DFT results

A sheet of SnBiSbTe4 (two layers, parallel, Te over a deeper Te) was studied in PW91 (remark: doubtful), where its ionization potential equals 4.66 eV.
rhombohedral SnCdSeS (space group R-3m, no. 166) (2/2 superlattice) was studied in PET-OMat-S (machine-learned potential), where its shear modulus (Hill average) equals 23.12 GPa, its Young's modulus (Hill average) equals 61.01 GPa, its elastic constant C11 equals 87.92 GPa, its elastic constant C12 equals 43.13 GPa, its elastic constant C13 equals 39.86 GPa and its elastic constant C33 equals 84.87 GPa.
Within PET-OMAD-S (machine-learned potential), Pb2GeSn (space group P-4m2) is found to have a volume of 34.8 Å³ per atom.
Within SCAN, a free-standing 2D crystal of tungsten telluride WTe₂ (bilayer, one layer rotated by 180°, Te directly above W) is found to have a computed smallest direct gap of 1.134 eV.
monoclinic HfTiSiGe (space group Pm, no. 6) was studied in PET-MAD-S 1.6 (machine-learned potential), where its formation energy equals -0.74 eV per atom.
Within r2SCAN, Al2Ga2SbAs3 (space group P3m1) (2 + 2 superlattice) is found to have a density of 4.612 g/cm³, a mean distance to the nearest neighbour of 2.482 Å, a lattice constant a of 4.082 Å, a lattice constant c of 13.47 Å, a mean distance from Ga to its 4 nearest neighbours of 2.513 Å and a mean distance from Al to its 4 nearest neighbours of 2.507 Å.
A free-standing 2D crystal of hafnium selenide HfSe₂ (bilayer, one layer rotated by 180°, Se directly above Hf) was studied in revTPSS (remark: doubtful), where its electron affinity equals 5.13 eV.
Within PBE+D3(BJ), a free-standing 2D crystal of HfSTe (bilayer, parallel stacking, Te over Hf) is found to have a lattice constant a of 3.747 Å, a mean distance to the nearest neighbour of 2.649 Å, a height between the outermost atoms of 9.596 Å and a spacing of the two layers' centres of 6.370 Å.
Within SevenNet-0 (machine-learned potential), hexagonal intermetallic Cu₃Ga (space group P6₃/mmc, no. 194) is found to have a formation energy of -0.10 eV per atom.
orthorhombic intermetallic CaLaBi (space group Cmm2, no. 35) (2/2 superlattice) was studied in PBEsol, where its formation energy equals -0.74 eV per atom.
A free-standing 2D crystal of iron bromide FeBr₂ was studied in r²SCAN+rVV10, where its work function equals 5.25 eV.
FeCoPt3PdNi2 (space group Pmm2) (1 + 1 superlattice) was studied in PBE, where its computed band gap equals 0.00 eV.
Within LDA, rhombohedral copper tantalum niobium oxide Cu₂TaNbO₆ (space group R-3, no. 148) (1/1 superlattice) is found to have a formation energy of -2.31 eV per atom.
monoclinic Ge₄S₂TeSe (space group Pm, no. 6) (1/1 superlattice) was studied in LAK, where its computed band gap equals 0.23 eV.
A free-standing 2D crystal of tantalum sulfide TaS₂ (bilayer, parallel stacking, S over Ta) was studied in r²SCAN+D3(BJ), where its lattice constant a equals 3.368 Å, its mean distance to the nearest neighbour equals 2.466 Å, its height between the outermost atoms equals 9.090 Å and its spacing of the two layers' centres equals 6.053 Å.
CuAu-ordered GaSb₀.₅As₀.₅ (space group P-4m2, no. 115) (1/1 superlattice) was studied in r²SCAN+rVV10, where its volume equals 25.5 Å³ per atom.
monoclinic PtPdTe₂Se₂ (space group P2/m, no. 10) (1/1 superlattice) was studied in PET-MAD-S 1.6 (machine-learned potential), where its bulk modulus equals 45 GPa.
Within r2SCAN, hexagonal tantalum vanadium carbide TaVC₂ (space group P-6m2, no. 187) is found to have a computed band gap of 0.00 eV.
Within r2SCAN, tetragonal Th₂SiGeTe₂ (space group P4/nmm, no. 129) (2/2 superlattice) is found to have a formation energy of -1.08 eV per atom.
monoclinic intermetallic PtAg₂Au₂ (space group P2/m, no. 10) (1/1 superlattice) was studied in PBEsol, where its formation energy equals -0.04 eV per atom.
Within PBE, tetragonal cesium sodium sulfide CsNaS (space group P4/nmm, no. 129) is found to have a static dielectric constant of 10.2.
Within PBEsol, Pb2SeTe (space group R-3m) is found to have a density of 8.365 g/cm³, a mean distance to the nearest neighbour of 3.102 Å, a lattice constant a of 4.434 Å, a lattice constant c of 21.72 Å and a mean distance from Pb to its 6 nearest neighbours of 3.137 Å.
Within PET-OMAD-S (machine-learned potential), monoclinic yttrium scandium aluminum nitride YScAlN₃ (space group P2/c, no. 13) (2/2 superlattice) is found to have a volume of 11.3 Å³ per atom.
A sheet of Hf2N2IBr (two layers, turned 180°, I over N) was studied in PBE+D3(BJ) (remark: doubtful), where its ionization potential equals 5.34 eV.